{"formula": "calcium thiocyanate (Ca(SCN)₂)", "sg": "C2/c", "xc": "r2SCAN+rVV10", "compression modulus [GPa]": 37}
{"formula": "VRb₂Se₃", "sg": "Cmcm", "case": "(111) slab", "xc": "r2SCAN+rVV10", "surface energy γ [J m-2]": 0.27}
{"formula": "AlPd₁₆Hf₆Si₆", "sg": "Fm3̄m", "xc": "r2SCAN meta-GGA", "net magnetic moment μ [Bohr magnetons per atom]": 0.00}
{"formula": "NaTi₇V₇O₂₈S", "sg": "P1", "xc": "r2SCAN+U", "compression modulus [GPa]": 116}
{"formula": "TiBi₂TeO₈", "sg": "P1̄", "xc": "QSGW", "calculated energy gap [eV]": 4.45}
{"formula": "iron sesquioxide (Fe₂O₃)", "sg": "Ia3̄", "xc": "HSE06 hybrid DFT", "calculated energy gap [eV]": 3.08, "measured": "band gap 1.9 eV (β)"}
{"formula": "CoFe₃", "sg": "P4/mmm", "xc": "r2SCAN meta-GGA", "net magnetic moment μ [Bohr magnetons per atom]": 2.44, "measured": "CoFe3 (phase not stated): saturation moment per atom 2.5 μB (approximate peak value of Fe-Co alloys near this composition)"}
{"formula": "LaRbSe₂", "sg": "R3̄m", "xc": "r2SCAN+rVV10", "modulus of elasticity in shear [GPa]": 21, "Young modulus [GPa]": 54}
{"formula": "GaNi₁₅CoLu₄Ca₆Si₃", "sg": "P1̄", "case": "(100) slab", "xc": "RPBE", "adsorption energy of intact N₂ (RPBE) [eV]": -1.42}
{"formula": "SrPd5", "sg": "P6/mmm", "case": "(20-21) surface", "xc": "r2SCAN meta-GGA", "surface energy γ [J m-2]": 1.37}
{"formula": "BiScTe3", "sg": "R3m", "xc": "r2SCAN+rVV10", "net magnetic moment μ [Bohr magnetons per atom]": 0.00}
{"formula": "NbRe2N2", "sg": "P63/mmc", "case": "(10-12) surface", "xc": "r2SCAN meta-GGA", "work function [eV]": 4.42}
{"formula": "Mn₇Ca₈Si₁₇O₄₈", "sg": "P1", "xc": "r2SCAN+U", "density [g/cm^3]": 3.46}
{"formula": "Zn₂Pt₁₇Mg₃₀", "sg": "P4̄m2", "xc": "r2SCAN meta-GGA", "average volume per atom [Å³ per atom]": 17.5}
{"formula": "CrMg₄N₄Se", "sg": "I4̄", "case": "Li-for-Mg substitution (LiMg)", "xc": "the study of a defect (r2SCAN+rVV10, along one configuration coordinate)", "HR factor of the defect": 6.8}
{"formula": "IrV₇", "sg": "I4/mmm", "case": "(100) slab", "xc": "r2SCAN meta-GGA", "work function [eV]": 4.80}